Computed values

With B3LYP-D4/C-PCM, we obtain for the second transition state in the aqueous cleavage of the Si-O bond of Si(OH)2-O in the ring Si(OH)2O(SiH2O)2 (a cluster model of strained SiO2) by H2PO4⁻ (3 further explicit waters, etchant at 1 mol/L, associative path; at this point: Si-O breaks and H transfer) a Si–O(leaving group) distance of 2.185 Å and a modulus of the imaginary frequency ω_i of 197 1/cm.